Compound  Symmetry  Case  Functional  Remark  Isotropic hyperfine interaction with the ²⁹Si nucleus [MHz]  ²⁹Si anisotropic hyperfine parameter b (with A∥ = a + 2b) [MHz]
Si  -  S_Si center, charge +1, spin 1/2, about C3v symmetry, nucleus: Si with 4 Si at 2.35 to 2.37 Å, 3.77 Å from the atom with the most spin, mean of 6 alike  hybrid DFT (HSE06)  the isotropic part lacks core polarization  -11.2  -0.68
3C-SiC  F-43m  Nᵢ center, 3C polytype, charge 0, spin 1/2, about C2v symmetry, nucleus: Si with 1 N at 1.70 Å and 3 C at 1.85 to 1.90 Å, 2.52 Å from the atom with the most spin, mean of 2 alike  r2SCAN on HSE06 geometries  the isotropic part lacks core polarization  -79.6  -4.51